Calculations on KAl(CO₃)(OH)₂ (space group Cmcm, No. 63) with r2SCAN yield a mean phonon frequency (K) of 123 cm-1, a mean phonon frequency (Al) of 427 cm-1, a mean phonon frequency (H) of 1714 cm-1, a mean phonon frequency (C) of 1018 cm-1 and a mean phonon frequency (O) of 509 cm-1.